| Formula | Space group | System | Theory | Result |
|---|---|---|---|---|
| HfZr3S2Se6 | Pm | - | PBE+D3(BJ) | lowest optical phonon at the zone centre (negative if imaginary) 27.59 cm⁻¹ |
| magnesium orthogermanate (Mg2GeO4) | P-3m1 | - | rigid-ion Morse (force field) | lowest optical phonon at the zone centre (negative if imaginary) 47.65 cm⁻¹ |
| ZnAl2HfO6 | P-3m1 | - | PBE+D3(BJ) | lowest optical phonon at the zone centre (negative if imaginary) 47.70 cm⁻¹ |
| Ba2ScNbO6 | Pmm2 | - | DFT-PBEsol | lowest optical phonon at the zone centre (negative if imaginary) -140.8 cm⁻¹ |
| Ru3Rh | Pm-3m | - | optB86b-vdW | lowest optical phonon at the zone centre (negative if imaginary) 126.1 cm⁻¹ |
| L12-ordered Au3Cu | - | +1.5% (001) biaxial strain, out-of-plane dimension fixed | DFT-PBE | lowest optical phonon at the zone centre (negative if imaginary) 69.30 cm⁻¹ |
| Li2TaNbO6 | Amm2 | under 20 GPa | DFT-PBEsol | lowest optical phonon at the zone centre (negative if imaginary) -135.3 cm⁻¹; mean electronic relative permittivity 3.856; long-wavelength refractive index (mean over directions) 1.964 |
| VFeO3 | R32 | - | SevenNet-l3i5 (machine-learned potential) | lowest optical phonon at the zone centre (negative if imaginary) -208.5 cm⁻¹ |